Relaxed structures from a DFT study of As substituting for Si at the Σ9 (221)[1-10] symmetric tilt grain boundary in diamond-cubic Si

They can include metastable forms and reference structures, such as a clean host or a free molecule. Learned potentials proposed many of the starting structures, and made any amorphous part.

A periodic cell (AsSi203, net moment 0.2 μB), relaxed in r2SCAN:
204
Lattice="11.549 0 0 0 11.549 0 0 0 31.0026" pbc="T T T"
Si 2.887 6.932 0.262
Si 6.738 6.932 0.262
Si 10.585 6.932 0.262
Si 0.962 5.62 0.678
Si 4.812 5.619 0.677
Si 8.661 5.618 0.68
Si 0.962 10.048 1.242
Si 4.813 10.048 1.243
Si 8.661 10.047 1.244
Si 2.887 8.789 1.648
Si 6.737 8.787 1.651
Si 10.587 8.787 1.651
Si 2.887 1.525 2.099
Si 6.739 1.528 2.094
Si 10.585 1.528 2.095
Si 0.961 0.328 2.698
Si 4.814 0.328 2.699
Si 8.661 0.327 2.7
Si 0.959 4.83 2.901
Si 4.815 4.83 2.902
Si 8.662 4.831 2.904
Si 2.887 3.546 3.32
Si 6.739 3.536 3.329
Si 10.584 3.536 3.329
Si 2.887 8.05 3.892
Si 6.74 8.046 3.897
Si 10.584 8.046 3.897
Si 0.966 6.742 4.296
Si 4.808 6.742 4.295
Si 8.662 6.738 4.311
Si 0.963 11.218 4.917
Si 4.81 11.218 4.917
Si 8.661 11.214 4.917
Si 2.887 9.939 5.306
Si 6.737 9.936 5.306
Si 10.585 9.936 5.306
Si 2.888 2.824 5.598
Si 6.742 2.882 5.631
Si 10.581 2.882 5.63
Si 0.948 1.63 6.204
Si 4.826 1.63 6.204
Si 8.662 1.627 6.195
Si 0.896 6.125 6.575
Si 4.878 6.123 6.573
Si 8.661 6.093 6.585
As 2.887 4.792 7.025
Si 6.748 4.775 7.029
Si 10.574 4.775 7.029
Si 6.739 9.302 7.548
Si 10.583 9.303 7.548
Si 2.886 9.308 7.55
Si 8.661 8.018 7.95
Si 0.964 8.031 7.961
Si 4.809 8.03 7.96
Si 0.959 0.978 8.478
Si 4.813 0.978 8.478
Si 8.66 0.984 8.476
Si 2.886 11.235 8.916
Si 6.736 11.233 8.916
Si 10.584 11.233 8.915
Si 6.74 4.143 9.308
Si 10.581 4.142 9.308
Si 2.885 4.131 9.38
Si 0.947 2.881 9.864
Si 4.825 2.881 9.863
Si 8.66 2.885 9.868
Si 0.955 7.393 10.201
Si 4.817 7.393 10.201
Si 8.661 7.391 10.196
Si 2.886 6.13 10.588
Si 6.739 6.108 10.583
Si 10.582 6.107 10.583
Si 2.886 10.583 11.19
Si 6.738 10.584 11.19
Si 10.583 10.585 11.19
Si 0.96 9.284 11.609
Si 4.812 9.284 11.608
Si 8.661 9.281 11.608
Si 0.962 2.237 12.172
Si 4.809 2.237 12.171
Si 8.66 2.237 12.171
Si 2.886 0.944 12.594
Si 6.738 0.943 12.593
Si 10.583 0.943 12.593
Si 2.886 5.443 12.801
Si 6.737 5.45 12.802
Si 10.583 5.45 12.802
Si 0.959 4.247 13.403
Si 4.812 4.247 13.403
Si 8.66 4.246 13.404
Si 0.961 8.537 13.85
Si 4.811 8.537 13.849
Si 8.66 8.537 13.849
Si 2.886 7.277 14.254
Si 6.736 7.278 14.257
Si 10.585 7.278 14.257
Si 2.886 0.157 14.819
Si 6.735 0.158 14.818
Si 10.585 0.158 14.818
Si 0.961 10.393 15.238
Si 4.81 10.393 15.238
Si 8.66 10.394 15.237
Si 0.961 4.619 15.761
Si 4.811 4.619 15.761
Si 8.66 4.619 15.762
Si 2.886 5.93 16.178
Si 6.736 5.931 16.18
Si 10.585 5.931 16.18
Si 2.886 1.504 16.742
Si 6.736 1.504 16.743
Si 10.585 1.504 16.743
Si 0.961 2.764 17.151
Si 4.811 2.764 17.151
Si 8.661 2.764 17.151
Si 0.961 10.02 17.595
Si 4.811 10.02 17.595
Si 8.66 10.02 17.595
Si 2.886 11.225 18.2
Si 6.736 11.225 18.2
Si 10.585 11.225 18.2
Si 2.886 6.717 18.404
Si 6.736 6.717 18.405
Si 10.585 6.717 18.405
Si 0.961 8.011 18.831
Si 4.811 8.011 18.831
Si 8.661 8.011 18.831
Si 0.961 3.507 19.394
Si 4.811 3.507 19.394
Si 8.661 3.507 19.394
Si 2.886 4.81 19.811
Si 6.736 4.81 19.812
Si 10.586 4.81 19.812
Si 2.886 0.334 20.419
Si 6.736 0.334 20.419
Si 10.585 0.334 20.419
Si 0.961 1.616 20.806
Si 4.811 1.616 20.806
Si 8.661 1.616 20.806
Si 0.961 8.664 21.134
Si 4.811 8.664 21.134
Si 8.661 8.664 21.134
Si 2.886 9.918 21.696
Si 6.736 9.918 21.696
Si 10.585 9.918 21.696
Si 2.886 5.462 22.087
Si 6.736 5.462 22.087
Si 10.586 5.462 22.087
Si 0.962 6.759 22.525
Si 4.811 6.759 22.525
Si 8.661 6.759 22.525
Si 0.962 2.247 23.052
Si 4.811 2.247 23.052
Si 8.661 2.247 23.052
Si 2.886 3.53 23.45
Si 6.736 3.53 23.45
Si 10.586 3.53 23.45
Si 2.886 10.566 23.977
Si 6.736 10.566 23.977
Si 10.586 10.566 23.977
Si 0.962 0.315 24.415
Si 4.811 0.315 24.415
Si 8.661 0.315 24.415
Si 0.962 7.407 24.806
Si 4.811 7.408 24.805
Si 8.661 7.408 24.805
Si 2.887 8.662 25.367
Si 6.736 8.662 25.367
Si 10.586 8.662 25.367
Si 2.886 4.161 25.696
Si 6.736 4.161 25.696
Si 10.586 4.161 25.696
Si 0.962 5.443 26.083
Si 4.811 5.443 26.082
Si 8.661 5.443 26.083
Si 0.962 0.967 26.69
Si 4.811 0.967 26.69
Si 8.661 0.967 26.691
Si 2.887 2.27 27.108
Si 6.736 2.27 27.108
Si 10.586 2.27 27.108
Si 2.887 9.315 27.671
Si 6.737 9.315 27.671
Si 10.586 9.315 27.671
Si 0.962 10.608 28.097
Si 4.812 10.608 28.097
Si 8.661 10.608 28.097
Si 0.962 6.101 28.302
Si 4.812 6.101 28.302
Si 8.661 6.101 28.302
Si 2.887 7.305 28.907
Si 6.737 7.305 28.907
Si 10.586 7.305 28.907
Si 2.887 3.012 29.351
Si 6.737 3.012 29.35
Si 10.586 3.012 29.351
Si 0.962 4.272 29.758
Si 4.812 4.272 29.758
Si 8.661 4.272 29.758
Si 0.962 11.396 30.322
Si 4.812 11.396 30.322
Si 8.662 11.394 30.323
Si 2.887 1.157 30.742
Si 6.737 1.157 30.741
Si 10.586 1.157 30.741

A periodic cell (AsSi203), relaxed in r2SCAN:
204
Lattice="11.549 0 0 0 11.549 0 0 0 31.0026" pbc="T T T"
Si 2.887 6.931 0.262
Si 6.737 6.931 0.262
Si 10.587 6.931 0.262
Si 0.962 5.618 0.681
Si 4.812 5.618 0.681
Si 8.662 5.619 0.681
Si 0.962 10.047 1.242
Si 4.812 10.047 1.242
Si 8.661 10.047 1.243
Si 2.887 8.787 1.652
Si 6.737 8.787 1.652
Si 10.586 8.787 1.652
Si 2.887 1.531 2.097
Si 6.737 1.53 2.096
Si 10.586 1.53 2.096
Si 0.963 0.326 2.7
Si 4.812 0.326 2.7
Si 8.662 0.326 2.7
Si 0.962 4.832 2.907
Si 4.812 4.832 2.907
Si 8.662 4.832 2.907
Si 2.887 3.54 3.336
Si 6.737 3.539 3.333
Si 10.586 3.539 3.333
Si 2.887 8.043 3.895
Si 6.737 8.043 3.895
Si 10.587 8.043 3.895
Si 0.962 6.74 4.313
Si 4.812 6.74 4.312
Si 8.662 6.74 4.312
Si 0.962 11.216 4.919
Si 4.812 11.216 4.919
Si 8.662 11.216 4.92
Si 2.887 9.934 5.306
Si 6.736 9.934 5.306
Si 10.587 9.934 5.306
Si 2.887 2.887 5.641
Si 6.737 2.886 5.637
Si 10.586 2.886 5.637
Si 0.962 1.632 6.197
Si 4.812 1.632 6.197
Si 8.662 1.631 6.199
Si 0.962 6.088 6.588
Si 4.813 6.088 6.588
Si 8.662 6.088 6.588
Si 2.887 4.794 7.031
Si 6.738 4.791 7.027
Si 10.586 4.791 7.026
Si 2.887 9.303 7.552
Si 6.738 9.303 7.552
Si 10.586 9.303 7.552
Si 0.962 8.021 7.949
Si 4.812 8.021 7.948
Si 8.662 8.02 7.95
Si 0.962 0.985 8.478
Si 4.812 0.985 8.478
Si 8.662 0.983 8.48
Si 2.887 11.235 8.912
Si 6.736 11.234 8.915
Si 10.587 11.234 8.915
Si 2.887 4.142 9.314
Si 6.739 4.142 9.307
Si 10.584 4.143 9.307
Si 0.961 2.891 9.866
Si 4.814 2.891 9.866
Si 8.662 2.889 9.869
Si 0.956 7.386 10.194
Si 4.819 7.386 10.194
Si 8.662 7.39 10.196
Si 2.887 6.122 10.578
Si 6.741 6.107 10.584
Si 10.582 6.107 10.584
Si 2.888 10.589 11.19
Si 6.739 10.588 11.194
Si 10.585 10.588 11.194
Si 0.964 9.283 11.592
Si 4.811 9.283 11.593
Si 8.662 9.281 11.608
Si 0.964 2.241 12.167
Si 4.81 2.242 12.167
Si 8.662 2.239 12.172
Si 2.887 0.949 12.594
Si 6.736 0.948 12.597
Si 10.588 0.948 12.597
Si 2.887 5.403 12.78
Si 6.745 5.443 12.8
Si 10.579 5.443 12.8
Si 8.662 4.247 13.408
Si 0.948 4.253 13.408
Si 4.827 4.253 13.407
Si 8.662 8.539 13.847
Si 0.898 8.56 13.838
Si 4.878 8.56 13.838
As 2.888 7.284 14.261
Si 6.754 7.261 14.26
Si 10.57 7.261 14.26
Si 6.737 0.15 14.816
Si 10.587 0.15 14.816
Si 2.888 0.16 14.817
Si 4.805 10.396 15.25
Si 8.662 10.39 15.24
Si 0.97 10.396 15.25
Si 0.944 4.619 15.753
Si 4.831 4.619 15.753
Si 8.662 4.62 15.757
Si 2.887 5.859 16.216
Si 6.744 5.928 16.186
Si 10.58 5.928 16.186
Si 2.888 1.506 16.741
Si 6.738 1.503 16.738
Si 10.586 1.503 16.738
Si 0.963 2.764 17.149
Si 4.811 2.764 17.148
Si 8.662 2.764 17.144
Si 0.962 10.026 17.605
Si 4.813 10.026 17.605
Si 8.662 10.024 17.597
Si 2.887 11.229 18.202
Si 6.739 11.23 18.201
Si 10.584 11.23 18.201
Si 2.887 6.734 18.409
Si 6.74 6.718 18.408
Si 10.583 6.718 18.408
Si 0.956 8.014 18.832
Si 4.818 8.014 18.832
Si 8.662 8.015 18.832
Si 0.961 3.508 19.39
Si 4.814 3.508 19.39
Si 8.662 3.505 19.389
Si 2.887 4.807 19.802
Si 6.739 4.808 19.81
Si 10.584 4.808 19.81
Si 2.887 0.337 20.421
Si 6.737 0.336 20.42
Si 10.587 0.336 20.42
Si 0.962 1.618 20.805
Si 4.812 1.618 20.805
Si 8.662 1.617 20.805
Si 0.962 8.666 21.136
Si 4.812 8.666 21.136
Si 8.662 8.665 21.135
Si 2.887 9.92 21.696
Si 6.737 9.92 21.696
Si 10.586 9.919 21.696
Si 2.887 5.464 22.081
Si 6.737 5.461 22.086
Si 10.586 5.461 22.086
Si 0.962 6.759 22.523
Si 4.813 6.759 22.523
Si 8.662 6.76 22.524
Si 0.962 2.249 23.05
Si 4.812 2.249 23.05
Si 8.662 2.248 23.051
Si 2.887 3.532 23.445
Si 6.737 3.531 23.45
Si 10.586 3.531 23.45
Si 2.887 10.567 23.977
Si 6.737 10.567 23.976
Si 10.587 10.567 23.976
Si 0.963 0.317 24.413
Si 4.812 0.316 24.413
Si 8.662 0.316 24.413
Si 0.963 7.407 24.804
Si 4.812 7.407 24.804
Si 8.662 7.408 24.805
Si 2.887 8.662 25.366
Si 6.737 8.662 25.366
Si 10.587 8.662 25.366
Si 2.887 4.162 25.693
Si 6.737 4.161 25.696
Si 10.586 4.161 25.695
Si 0.962 5.443 26.082
Si 4.812 5.443 26.082
Si 8.662 5.443 26.082
Si 0.962 0.967 26.689
Si 4.812 0.967 26.689
Si 8.662 0.967 26.689
Si 2.887 2.271 27.105
Si 6.737 2.27 27.107
Si 10.586 2.27 27.107
Si 2.887 9.314 27.67
Si 6.737 9.315 27.67
Si 10.587 9.315 27.67
Si 0.963 10.608 28.096
Si 4.812 10.608 28.096
Si 8.662 10.608 28.096
Si 0.962 6.101 28.302
Si 4.812 6.101 28.302
Si 8.662 6.101 28.302
Si 2.887 7.306 28.907
Si 6.737 7.306 28.907
Si 10.587 7.306 28.907
Si 2.887 3.013 29.349
Si 6.737 3.013 29.35
Si 10.586 3.013 29.35
Si 0.962 4.273 29.759
Si 4.812 4.273 29.759
Si 8.662 4.273 29.759
Si 0.963 11.394 30.321
Si 4.812 11.394 30.321
Si 8.662 11.394 30.321
Si 2.887 1.159 30.741
Si 6.737 1.157 30.74
Si 10.586 1.157 30.74

A periodic cell (AsSi203), relaxed in r2SCAN:
204
Lattice="11.549 0 0 0 11.549 0 0 0 31.0026" pbc="T T T"
Si 2.887 6.931 0.261
Si 6.737 6.931 0.26
Si 10.586 6.931 0.26
Si 0.962 5.618 0.68
Si 4.812 5.618 0.68
Si 8.662 5.618 0.679
Si 0.962 10.047 1.242
Si 4.812 10.047 1.242
Si 8.662 10.047 1.242
Si 2.887 8.787 1.652
Si 6.737 8.787 1.651
Si 10.586 8.787 1.651
Si 2.887 1.531 2.094
Si 6.737 1.531 2.094
Si 10.587 1.531 2.094
Si 0.963 0.327 2.699
Si 4.812 0.327 2.699
Si 8.662 0.327 2.698
Si 0.962 4.834 2.906
Si 4.812 4.834 2.905
Si 8.662 4.834 2.905
Si 2.887 3.54 3.331
Si 6.737 3.54 3.331
Si 10.586 3.54 3.331
Si 2.887 8.045 3.895
Si 6.737 8.045 3.894
Si 10.586 8.045 3.894
Si 0.962 6.742 4.312
Si 4.812 6.742 4.312
Si 8.662 6.741 4.312
Si 0.962 11.218 4.919
Si 4.812 11.218 4.918
Si 8.662 11.219 4.918
Si 2.887 9.938 5.306
Si 6.737 9.937 5.305
Si 10.586 9.937 5.305
Si 2.887 2.889 5.636
Si 6.737 2.889 5.635
Si 10.586 2.889 5.635
Si 0.962 1.634 6.196
Si 4.812 1.634 6.196
Si 8.662 1.634 6.196
Si 0.963 6.091 6.588
Si 4.812 6.091 6.588
Si 8.662 6.09 6.588
Si 2.887 4.793 7.026
Si 6.736 4.793 7.026
Si 10.587 4.793 7.026
Si 2.887 9.306 7.553
Si 6.738 9.306 7.55
Si 10.586 9.306 7.551
Si 0.961 8.024 7.949
Si 4.813 8.024 7.949
Si 8.662 8.024 7.949
Si 0.96 0.987 8.478
Si 4.814 0.987 8.478
Si 8.661 0.987 8.477
Si 2.887 11.243 8.912
Si 6.738 11.237 8.914
Si 10.585 11.237 8.914
Si 2.887 4.147 9.308
Si 6.738 4.146 9.308
Si 10.584 4.147 9.308
Si 0.964 2.891 9.867
Si 4.81 2.891 9.867
Si 8.661 2.891 9.867
Si 0.961 7.393 10.194
Si 4.813 7.392 10.194
Si 8.661 7.394 10.194
Si 2.887 6.114 10.581
Si 6.738 6.112 10.582
Si 10.584 6.113 10.582
Si 2.887 10.57 11.184
Si 6.74 10.587 11.189
Si 10.582 10.587 11.189
Si 0.957 9.284 11.606
Si 4.817 9.284 11.606
Si 8.661 9.282 11.61
Si 0.947 2.249 12.178
Si 4.826 2.249 12.178
Si 8.661 2.246 12.171
Si 2.887 0.966 12.534
Si 6.742 0.944 12.596
Si 10.58 0.944 12.596
Si 2.887 5.459 12.799
Si 6.737 5.462 12.803
Si 10.585 5.462 12.803
Si 0.961 4.261 13.407
Si 4.812 4.261 13.407
Si 8.661 4.256 13.407
Si 0.965 8.54 13.846
Si 4.807 8.54 13.845
Si 8.661 8.545 13.854
Si 2.886 7.282 14.265
Si 6.735 7.287 14.268
Si 10.586 7.287 14.269
As 2.886 0.14 14.821
Si 6.755 0.166 14.822
Si 10.567 0.167 14.821
Si 0.885 10.372 15.263
Si 4.888 10.372 15.262
Si 8.661 10.392 15.251
Si 0.963 4.624 15.762
Si 4.81 4.624 15.762
Si 8.661 4.62 15.764
Si 2.886 5.934 16.189
Si 6.736 5.931 16.186
Si 10.585 5.931 16.186
Si 6.743 1.502 16.746
Si 10.578 1.502 16.746
Si 2.886 1.501 16.811
Si 0.951 2.76 17.139
Si 4.822 2.76 17.139
Si 8.661 2.764 17.153
Si 0.95 10.018 17.607
Si 4.823 10.018 17.606
Si 8.661 10.021 17.596
Si 2.886 11.186 18.206
Si 6.741 11.22 18.195
Si 10.581 11.22 18.195
Si 2.886 6.718 18.412
Si 6.739 6.715 18.41
Si 10.583 6.715 18.41
Si 0.959 8.006 18.837
Si 4.814 8.006 18.837
Si 8.661 8.012 18.833
Si 0.966 3.499 19.389
Si 4.807 3.499 19.389
Si 8.661 3.501 19.395
Si 2.887 4.805 19.809
Si 6.736 4.802 19.808
Si 10.586 4.802 19.808
Si 2.886 0.328 20.421
Si 6.737 0.328 20.415
Si 10.585 0.328 20.415
Si 0.961 1.608 20.8
Si 4.812 1.608 20.8
Si 8.661 1.608 20.803
Si 0.961 8.66 21.137
Si 4.812 8.66 21.137
Si 8.661 8.66 21.135
Si 2.886 9.911 21.696
Si 6.737 9.913 21.695
Si 10.585 9.913 21.695
Si 2.887 5.455 22.086
Si 6.735 5.454 22.084
Si 10.588 5.454 22.084
Si 0.962 6.753 22.524
Si 4.811 6.754 22.524
Si 8.661 6.752 22.52
Si 0.963 2.24 23.047
Si 4.811 2.24 23.047
Si 8.661 2.241 23.049
Si 2.887 3.524 23.447
Si 6.736 3.523 23.447
Si 10.586 3.523 23.447
Si 2.887 10.562 23.975
Si 6.737 10.562 23.975
Si 10.586 10.562 23.975
Si 0.962 0.31 24.412
Si 4.812 0.31 24.412
Si 8.661 0.31 24.413
Si 0.962 7.402 24.804
Si 4.812 7.402 24.804
Si 8.661 7.401 24.802
Si 2.887 8.657 25.364
Si 6.737 8.656 25.364
Si 10.586 8.656 25.364
Si 2.887 4.156 25.693
Si 6.736 4.156 25.693
Si 10.587 4.156 25.693
Si 0.962 5.438 26.082
Si 4.811 5.438 26.082
Si 8.661 5.438 26.08
Si 0.962 0.963 26.688
Si 4.812 0.963 26.688
Si 8.661 0.963 26.688
Si 2.887 2.267 27.106
Si 6.736 2.267 27.106
Si 10.586 2.267 27.106
Si 2.887 9.311 27.668
Si 6.737 9.311 27.667
Si 10.586 9.311 27.667
Si 0.962 10.604 28.093
Si 4.812 10.604 28.093
Si 8.662 10.604 28.094
Si 0.962 6.098 28.301
Si 4.812 6.098 28.301
Si 8.662 6.097 28.3
Si 2.887 7.303 28.905
Si 6.737 7.303 28.904
Si 10.586 7.303 28.904
Si 2.887 3.011 29.349
Si 6.737 3.011 29.349
Si 10.586 3.011 29.349
Si 0.962 4.271 29.759
Si 4.812 4.271 29.759
Si 8.661 4.271 29.759
Si 0.962 11.392 30.319
Si 4.812 11.392 30.319
Si 8.662 11.392 30.32
Si 2.887 1.156 30.739
Si 6.737 1.156 30.739
Si 10.586 1.156 30.739

A periodic cell (AsSi203), relaxed in r2SCAN:
204
Lattice="11.549 0 0 0 11.549 0 0 0 31.0026" pbc="T T T"
Si 2.887 6.932 0.261
Si 6.737 6.932 0.261
Si 10.586 6.932 0.261
Si 0.962 5.62 0.68
Si 4.812 5.619 0.68
Si 8.661 5.619 0.68
Si 0.962 10.047 1.241
Si 4.812 10.047 1.241
Si 8.661 10.047 1.242
Si 2.887 8.787 1.651
Si 6.737 8.787 1.65
Si 10.586 8.787 1.65
Si 2.887 1.531 2.094
Si 6.737 1.531 2.094
Si 10.586 1.531 2.094
Si 0.962 0.326 2.698
Si 4.812 0.326 2.698
Si 8.662 0.326 2.698
Si 0.962 4.834 2.906
Si 4.812 4.833 2.905
Si 8.661 4.833 2.905
Si 2.887 3.54 3.331
Si 6.737 3.539 3.332
Si 10.586 3.54 3.33
Si 2.888 8.044 3.893
Si 6.737 8.044 3.893
Si 10.586 8.044 3.893
Si 0.963 6.742 4.312
Si 4.812 6.741 4.31
Si 8.662 6.741 4.31
Si 0.962 11.217 4.918
Si 4.812 11.217 4.918
Si 8.661 11.217 4.918
Si 2.887 9.936 5.304
Si 6.737 9.935 5.304
Si 10.586 9.936 5.304
Si 2.887 2.887 5.634
Si 6.737 2.886 5.636
Si 10.587 2.887 5.634
Si 0.962 1.632 6.195
Si 4.811 1.632 6.197
Si 8.663 1.632 6.196
Si 0.962 6.089 6.588
Si 4.813 6.089 6.585
Si 8.661 6.089 6.586
Si 2.888 4.793 7.023
Si 6.737 4.792 7.024
Si 10.586 4.793 7.023
Si 2.889 9.304 7.551
Si 6.737 9.305 7.55
Si 10.585 9.304 7.55
Si 0.962 8.027 7.946
Si 4.814 8.022 7.947
Si 8.661 8.022 7.947
Si 0.962 0.985 8.476
Si 4.813 0.985 8.478
Si 8.66 0.985 8.478
Si 2.884 11.235 8.912
Si 6.736 11.237 8.912
Si 10.589 11.235 8.912
Si 2.887 4.142 9.302
Si 6.737 4.144 9.303
Si 10.586 4.143 9.302
Si 0.962 2.892 9.864
Si 4.813 2.891 9.866
Si 8.66 2.891 9.866
Si 0.962 7.374 10.188
Si 4.815 7.392 10.192
Si 8.658 7.392 10.192
Si 2.892 6.109 10.575
Si 6.737 6.109 10.58
Si 10.58 6.109 10.575
Si 2.902 10.593 11.195
Si 6.737 10.591 11.188
Si 10.571 10.593 11.195
Si 0.963 9.302 11.542
Si 4.818 9.283 11.602
Si 8.655 9.282 11.602
Si 0.962 2.241 12.166
Si 4.814 2.243 12.169
Si 8.66 2.243 12.169
Si 6.737 0.948 12.595
Si 2.888 0.954 12.595
Si 10.585 0.953 12.595
Si 2.885 5.441 12.789
Si 10.588 5.441 12.789
Si 6.736 5.454 12.799
Si 0.962 4.248 13.406
Si 4.811 4.255 13.405
Si 8.662 4.255 13.405
As 0.963 8.529 13.848
Si 4.83 8.558 13.845
Si 8.645 8.557 13.845
Si 2.955 7.25 14.263
Si 10.519 7.25 14.264
Si 6.737 7.276 14.26
Si 2.899 0.15 14.81
Si 6.736 0.16 14.819
Si 10.573 0.15 14.81
Si 4.82 10.399 15.245
Si 8.653 10.398 15.245
Si 0.961 10.436 15.27
Si 0.962 4.617 15.76
Si 4.809 4.627 15.759
Si 8.664 4.627 15.759
Si 2.88 5.926 16.199
Si 6.736 5.933 16.185
Si 10.592 5.926 16.199
Si 2.882 1.497 16.738
Si 6.736 1.509 16.739
Si 10.59 1.498 16.738
Si 0.962 2.759 17.149
Si 4.809 2.763 17.144
Si 8.664 2.763 17.145
Si 0.962 10.012 17.61
Si 4.816 10.022 17.597
Si 8.657 10.023 17.597
Si 2.89 11.218 18.195
Si 6.736 11.227 18.195
Si 10.582 11.218 18.195
Si 2.89 6.721 18.419
Si 6.736 6.717 18.41
Si 10.582 6.721 18.419
Si 0.962 8.005 18.843
Si 4.815 8.014 18.833
Si 8.657 8.014 18.834
Si 0.962 3.504 19.392
Si 4.811 3.502 19.389
Si 8.662 3.502 19.389
Si 2.887 4.804 19.813
Si 6.736 4.805 19.808
Si 10.585 4.804 19.812
Si 2.885 0.331 20.415
Si 6.736 0.332 20.415
Si 10.586 0.33 20.415
Si 0.962 1.613 20.802
Si 4.81 1.612 20.801
Si 8.662 1.612 20.801
Si 0.962 8.665 21.142
Si 4.812 8.664 21.136
Si 8.66 8.664 21.136
Si 2.888 9.917 21.696
Si 6.736 9.918 21.695
Si 10.585 9.917 21.696
Si 2.887 5.459 22.087
Si 6.736 5.458 22.084
Si 10.586 5.459 22.087
Si 0.962 6.756 22.525
Si 4.812 6.757 22.523
Si 8.66 6.757 22.523
Si 0.962 2.244 23.049
Si 4.811 2.244 23.048
Si 8.662 2.244 23.048
Si 2.886 3.527 23.448
Si 6.736 3.526 23.447
Si 10.586 3.527 23.448
Si 2.887 10.566 23.976
Si 6.736 10.566 23.975
Si 10.586 10.566 23.976
Si 0.962 0.314 24.413
Si 4.811 0.314 24.413
Si 8.661 0.314 24.413
Si 0.962 7.405 24.805
Si 4.812 7.405 24.803
Si 8.661 7.405 24.803
Si 2.887 8.66 25.365
Si 6.736 8.66 25.365
Si 10.585 8.66 25.365
Si 2.887 4.159 25.695
Si 6.736 4.159 25.693
Si 10.586 4.159 25.695
Si 0.962 5.441 26.082
Si 4.812 5.441 26.081
Si 8.661 5.441 26.081
Si 0.962 0.966 26.688
Si 4.811 0.966 26.689
Si 8.661 0.966 26.689
Si 2.886 2.269 27.107
Si 6.736 2.269 27.106
Si 10.586 2.269 27.107
Si 2.887 9.313 27.669
Si 6.737 9.313 27.668
Si 10.586 9.313 27.668
Si 0.962 10.607 28.094
Si 4.812 10.607 28.094
Si 8.661 10.607 28.094
Si 0.962 6.1 28.302
Si 4.811 6.1 28.301
Si 8.661 6.1 28.301
Si 2.887 7.304 28.905
Si 6.736 7.304 28.905
Si 10.586 7.304 28.905
Si 2.887 3.013 29.349
Si 6.737 3.012 29.349
Si 10.586 3.013 29.349
Si 0.962 4.273 29.759
Si 4.812 4.273 29.758
Si 8.661 4.273 29.758
Si 0.962 11.393 30.319
Si 4.812 11.393 30.319
Si 8.661 11.393 30.32
Si 2.887 1.157 30.739
Si 6.737 1.157 30.739
Si 10.586 1.157 30.739
